Calculated properties

Crystal & Space group & Case & Functional & Result \\
\hline
InAl2 & Immm & - & DFT-PBE & volume 20.5 A^3/atom \\
VWN2 & Pmn21 & - & DFT-r2SCAN & longest V bond length in the first coordination shell 1.981 Å \\
Hf2Au & I4/mmm & (001)-plane biaxial strain: +4.5% & DFT-PBE & minimum optical phonon frequency ω_min at the Γ point (imaginary modes negative) 68.34 cm⁻¹ \\
YSc3Al2N6 & C2 & (001)-plane biaxial strain: +2% & DFT-PBE & a-axis lattice constant 5.644 Å; lattice constant b 9.571 Å; unit cell dimension c 5.503 Å; D_calc 4.346 g/cm³; mean distance to the closest neighbouring atom 2.153 Å; smallest first-neighbour distance of nitrogen 2.059 Å \\